CoSi [P213], randomly placed interstitial C atoms, 6.2 per 100 lattice sites | DFT-PBEsol (remark: the interstitials may not be on their most stable site; a cell changed shape, which a film might not allow; not fully relaxed) | typical dNN(C–C): 2.82 Å | typical nearest-neighbor distance from C to Co: 1.89 Å | typical nearest-neighbor distance from C to Si: 1.89 Å | typical dNN(Co–Co): 2.64 Å | typical nearest-neighbor distance from Co to Si: 2.29 Å | typical dNN(Si–Si): 2.65 Å
Al3Sc [Pm-3m], randomly placed interstitial C atoms, 2.9 per 100 lattice sites | DFT-PBEsol | typical dNN(C–C): 5.51 Å | typical nearest-neighbor distance from C to Sc: 2.17 Å | typical nearest-neighbor distance from C to Al: 2.02 Å | typical dNN(Sc–Sc): 4.05 Å | typical nearest-neighbor distance from Sc to Al: 2.86 Å | typical dNN(Al–Al): 2.86 Å
amorphous Cu65C35, melt-quenched | DFT-PBEsol (remark: some light atoms bonded to each other; not fully relaxed; a learned potential made the glass) | typical distance from C to the nearest atom of the same element: 1.32 Å | typical nearest-neighbour distance from C to Cu: 1.95 Å | typical distance from Cu to the nearest atom of the same element: 2.43 Å